Calculated properties

crystal  symmetry  functional  remark  result
LiAg$_{3}$  Pm$\bar{3}$m, #221  OFR2  -  E$_{f}$ -0.11 eV atom⁻¹
ordered CdAl$_{1.5}$In$_{0.5}$O$_{4}$  R$\bar{3}$m, #166  HSE06  -  electron effective mass 0.31 m₀
ZrV3Ru4  P4/mmm  HSEsol  -  N(E) within ~0.2 eV of E$_{F}$ 0.309 states/eV per atom; spin polarization ratio near the Fermi energy 50.93 %; largest local magnetic moment (spin contribution) 2.035 μB
CdMg$_{2}$SeTe$_{2}$  I$\bar{4}$m2, #119  LAK  -  electron effective mass 0.18 m₀
Ruddlesden-Popper Rb$_{3}$Cd$_{2}$Cl$_{7}$  -  vdW-DF2  -  E$_{f}$ -1.79 eV atom⁻¹
CaFe2Al3  P4/mmm  LDA  doubtful: it relaxed to a cell whose proportions differ from the given one's by over 8%  E$_{f}$ -0.31 eV atom⁻¹
K3RbPd2H4  Amm2  GGA-PBEsol  doubtful  ε(0) 10.3
Fe$_{2}$Co$_{2}$Al  R$\bar{3}$m, #166  HSE06  -  cell volume per atom 12.2 Å^3/atom